* amorphous Al2O3 surface bearing 7.2 OH groups per nm², reaction O-H* + AlMe2(OiPr) → O-AlMe2* + iPrOH (AlMe2(OiPr) = isopropoxodimethylaluminium) at a full inhibitor layer of bis(dimethylamino)dimethylsilane (bound by SiMe2(NMe2)2 + H* → SiC4H12N* + C2H7N; 1.8 per nm²), less one molecule per cell,, A = 1.11 nm², P = 10 Pa: transition-state theory on ωB97M-V//r2SCAN+rVV10 (remark: not checked against measurements; one patch of a glass that a learned potential made; the slab has a lower form; with estimated vibrations) log10 of the net rate per site in s⁻¹, ignoring competing reactions (150 °C) 2.4, log10 of the net rate per site in s⁻¹, ignoring competing reactions (250 °C) 4.2, log10 of the net rate per site in s⁻¹, ignoring competing reactions (350 °C) 4.3
* amorphous Si3N4 with 4.3 NH2 and 4.3 NH per 100 Å² of surface, reaction N-H* + MoF6 → N-MoF5* + HF, A = 1.16 nm², P = 10 Pa: transition-state theory on r2SCAN+rVV10 (remark: this method missed its lab check on sticking probabilities; a lower path may exist; its edge-sharing tetrahedra may be unusually reactive; one patch of a glass that a learned potential made; the slab has a lower form) log10 of the net rate per site in s⁻¹, ignoring competing reactions (150 °C) 4.2, log10 of the net rate per site in s⁻¹, ignoring competing reactions (250 °C) 4.0, log10 of the net rate per site in s⁻¹, ignoring competing reactions (350 °C) 3.4, log10 of the net rate per site in s⁻¹, ignoring competing reactions (450 °C) 2.8
* clean Cu(111), reaction HfI4 → HfI3* + I* at a full inhibitor layer of pyridine (bound by pyridine → C5H4N* + ½ H2; 4.7 per nm²), A = 1.48 nm², P = 10 Pa: transition-state theory on optB88-vdW//r2SCAN+rVV10 (remark: not checked against measurements; the inhibitors move aside, over an unknown barrier; the product can fall back, so it assumes a further step that takes 1 s; with estimated vibrations) log10 of the net rate per site in s⁻¹, ignoring competing reactions (150 °C) -18.1, log10 of the net rate per site in s⁻¹, ignoring competing reactions (250 °C) -17.2, log10 of the net rate per site in s⁻¹, ignoring competing reactions (350 °C) -16.6
* amorphous SiO2 surface bearing 4.1 OH groups per nm², reaction phenol → OPh* + H* (by O-H scission, opening one of the surface's Si-O bonds), A = 1.45 nm², P = 10 Pa: transition-state theory on HSE06-D3(BJ)//r2SCAN+rVV10 (remark: r2SCAN+rVV10 missed its lab check on sticking probabilities; a lower path may exist; one patch of a glass that a learned potential made; the adsorbed and transition states count from slightly different forms of the surface; the product can fall back, so it assumes a further step that takes 1 s; the slab has a lower form; with estimated vibrations) log10 of the net rate per site in s⁻¹, ignoring competing reactions (150 °C) -6.3, log10 of the net rate per site in s⁻¹, ignoring competing reactions (250 °C) -5.5, log10 of the net rate per site in s⁻¹, ignoring competing reactions (350 °C) -6.7, log10 of the net rate per site in s⁻¹, ignoring competing reactions (450 °C) -7.7
* clean (100) surface of TiN, reaction Ru(dmbd)(CO)3 → Ru(dmbd)(CO)2* + CO* (Ru(dmbd)(CO)3 = tricarbonyl(2,3-dimethylbutadiene)ruthenium) at a full inhibitor layer of aniline (bound by aniline → C6H6N* + ½ H2; 4.5 per nm²), less one molecule per cell,, A = 1.78 nm², P = 10 Pa: transition-state theory on r2SCAN+rVV10 (remark: not checked against measurements; the product can fall back, so it assumes a further step that takes 1 s; with estimated vibrations) log10 of the net rate per site in s⁻¹, ignoring competing reactions (150 °C) -23.4, log10 of the net rate per site in s⁻¹, ignoring competing reactions (250 °C) -22.1, log10 of the net rate per site in s⁻¹, ignoring competing reactions (350 °C) -21.1
* clean W(110), reaction [C4H11O3Si]H* + HfCl4 → [C4H11O3Si]HfCl3* + HCl at a full inhibitor layer of butyltrihydroxysilane (bound by Si(nBu)(OH)3 → SiC4H11O3* + ½ H2; 5.4 per nm²), A = 1.48 nm², P = 10 Pa: transition-state theory on optB88-vdW//r2SCAN+rVV10 (remark: not checked against measurements; a product has no bond to the surface, and might desorb; from a constrained structure, not a true saddle; the separated products may be too high; with estimated vibrations) log10 of the net rate per site in s⁻¹, ignoring competing reactions (150 °C) -16.7, log10 of the net rate per site in s⁻¹, ignoring competing reactions (250 °C) -13.8, log10 of the net rate per site in s⁻¹, ignoring competing reactions (350 °C) -11.7
* aminated (001) surface of monoclinic HfO2 with bridging NH2 and OH densities of 3.8 and 3.8 nm⁻², respectively, reaction SiMe3(NMe2) → SiMe3* + NMe2* (SiMe3(NMe2) = (dimethylamino)trimethylsilane), A = 1.06 nm², P = 10 Pa: transition-state theory on r2SCAN+rVV10 (remark: this method missed its lab check on sticking probabilities; the product can fall back, so it assumes a further step that takes 1 s; the slab has a lower form; with estimated vibrations) log10 of the net rate per site in s⁻¹, ignoring competing reactions (150 °C) -16.8, log10 of the net rate per site in s⁻¹, ignoring competing reactions (250 °C) -16.6, log10 of the net rate per site in s⁻¹, ignoring competing reactions (350 °C) -16.4, log10 of the net rate per site in s⁻¹, ignoring competing reactions (450 °C) -16.3
* clean Ru(0001), reaction RuCp2 → C10H9Ru* + H* (by C-H scission; RuCp2 = bis(cyclopentadienyl)ruthenium) at a full inhibitor layer of acetylacetone (enol) (bound by Hacac → C5H7O2* + ½ H2; 2.5 per nm²), A = 1.57 nm², P = 10 Pa: transition-state theory on rev-vdW-DF2//r2SCAN+rVV10 (remark: not checked against measurements; assumes that the H is carried off; the inhibitors move aside, over an unknown barrier; with estimated vibrations) log10 of the net rate per site in s⁻¹, ignoring competing reactions (150 °C) -7.7, log10 of the net rate per site in s⁻¹, ignoring competing reactions (250 °C) -6.3, log10 of the net rate per site in s⁻¹, ignoring competing reactions (350 °C) -5.3
* dimerized Si(100)-(2×1) surface saturated with one H atom per dimer atom, reaction SnCl4 → SnCl3* + Cl*, A = 1.18 nm², P = 10 Pa: transition-state theory on HSE06-D3(BJ)//r2SCAN+rVV10 (remark: r2SCAN+rVV10 missed its lab check on sticking probabilities; with estimated vibrations) log10 of the net rate per site in s⁻¹, ignoring competing reactions (150 °C) -15.4, log10 of the net rate per site in s⁻¹, ignoring competing reactions (250 °C) -12.4, log10 of the net rate per site in s⁻¹, ignoring competing reactions (350 °C) -10.4, log10 of the net rate per site in s⁻¹, ignoring competing reactions (450 °C) -8.8
* clean Mo(110), reaction [C4H9S]* + Mo(C6H6)2 → [C4H9S]Mo(C6H6)* + C6H6 at a full inhibitor layer of butanethiol (bound by BuSH → C4H9S* + ½ H2; 5.9 per nm²), less one molecule per cell,, A = 1.54 nm², P = 10 Pa: transition-state theory on rev-vdW-DF2//r2SCAN+rVV10 (remark: not checked against measurements; a structure isn't fully relaxed; from a constrained structure, not a true saddle; its electronic state is in doubt; the final products' energy is unknown; with estimated vibrations) log10 of the net rate per site in s⁻¹, ignoring competing reactions (150 °C) -58.8, log10 of the net rate per site in s⁻¹, ignoring competing reactions (250 °C) -47.7, log10 of the net rate per site in s⁻¹, ignoring competing reactions (350 °C) -40.2
* clean Pt(111), reaction Hf(NMe2)4 → C8H23HfN4* + H* (by C-H scission; Hf(NMe2)4 = tetrakis(dimethylamido)hafnium) at a full inhibitor layer of aniline (bound by aniline → aniline*; 1.8 per nm²), less one molecule per cell,, A = 1.67 nm², P = 10 Pa: transition-state theory on r2SCAN+rVV10 (remark: not checked against measurements; assumes that the H is carried off; with estimated vibrations) log10 of the net rate per site in s⁻¹, ignoring competing reactions (150 °C) 1.3, log10 of the net rate per site in s⁻¹, ignoring competing reactions (250 °C) 3.4, log10 of the net rate per site in s⁻¹, ignoring competing reactions (350 °C) 4.0
* hydroxylated ZrO2(-111) in the monoclinic phase, with 4.5 bridging OH/nm², reaction [C6H6N]* + Ru(tmm)(CO)3 → [C6H6N]Ru(tmm)(CO)2* + CO (Ru(tmm)(CO)3 = tricarbonyl(trimethylenemethane)ruthenium) at a full inhibitor layer of aniline (bound by aniline + OH* → C6H6N* + H2O; 2.3 per nm²), A = 1.33 nm², P = 10 Pa: transition-state theory on rev-vdW-DF2//r2SCAN+rVV10 (remark: not checked against measurements; an unconfirmed saddle; the separated products may be too high; with estimated vibrations) log10 of the net rate per site in s⁻¹, ignoring competing reactions (150 °C) -16.5, log10 of the net rate per site in s⁻¹, ignoring competing reactions (250 °C) -13.5, log10 of the net rate per site in s⁻¹, ignoring competing reactions (350 °C) -11.4
* AlN(0001) with a mixed 3:1 NH2:NH3 termination, one group on every top Al atom, reaction Mo(PhEt)2 → Mo(PhEt)* + PhEt (Mo(PhEt)2 = bis(ethylbenzene)molybdenum), A = 1.00 nm², P = 10 Pa: transition-state theory on rev-vdW-DF2//r2SCAN+rVV10 (remark: this method missed its lab check on sticking probabilities; a lower path may exist; a structure isn't fully relaxed; from a constrained structure, not a true saddle; the polar slab has an unscreened field; with estimated vibrations) log10 of the net rate per site in s⁻¹, ignoring competing reactions (150 °C) -12.2, log10 of the net rate per site in s⁻¹, ignoring competing reactions (250 °C) -10.4, log10 of the net rate per site in s⁻¹, ignoring competing reactions (350 °C) -9.2, log10 of the net rate per site in s⁻¹, ignoring competing reactions (450 °C) -8.3
* bare Ta(110), reaction BuSH → SH* + C4H9* (BuSH = butanethiol), 1.23 nm² cell, gas at 10 Pa: transition-state theory on r2SCAN+rVV10 (remark: this method missed its lab check on sticking probabilities; a lower path may exist; with estimated vibrations) log10 of the net rate per site in s⁻¹, ignoring competing reactions (150 °C) 4.4, log10 of the net rate per site in s⁻¹, ignoring competing reactions (250 °C) 4.4, log10 of the net rate per site in s⁻¹, ignoring competing reactions (350 °C) 4.3, log10 of the net rate per site in s⁻¹, ignoring competing reactions (450 °C) 4.3
* amorphous Ta2O5 surface bearing 4.7 OH groups per nm², reaction C6H6N* + H2O → aniline + OH* at a full inhibitor layer of aniline (bound by aniline + OH* → C6H6N* + H2O; 3.9 per nm²), A = 1.27 nm², P = 10 Pa: transition-state theory on ωB97M-V//r2SCAN+rVV10 (remark: r2SCAN+rVV10 missed its lab check on layers' densities and losses; one patch of a glass that a learned potential made; the loss may only thin the layer; the slab has a lower form) log10 of the net rate per site in s⁻¹, ignoring competing reactions (150 °C) 1.0, log10 of the net rate per site in s⁻¹, ignoring competing reactions (250 °C) 3.1, log10 of the net rate per site in s⁻¹, ignoring competing reactions (350 °C) 2.8, log10 of the net rate per site in s⁻¹, ignoring competing reactions (450 °C) 2.5
* amorphous WO3 with 4.1 OH per nm² (a model of tungsten's native oxide), carrying the product of O-H* + MoO2Cl2 → O-MoO2Cl* + HCl, reaction MoO2Cl* + H2 → MoHO2* + HCl, 1.46 nm² cell, gas at 10 Pa: transition-state theory on r2SCAN+rVV10 (remark: not checked against measurements; a lower path may exist; one patch of a glass that a learned potential made; the precursor's own reaction is doubtful) log10 of the net rate per site in s⁻¹, ignoring competing reactions (150 °C) -13.4, log10 of the net rate per site in s⁻¹, ignoring competing reactions (250 °C) -10.3, log10 of the net rate per site in s⁻¹, ignoring competing reactions (350 °C) -8.3, log10 of the net rate per site in s⁻¹, ignoring competing reactions (450 °C) -6.8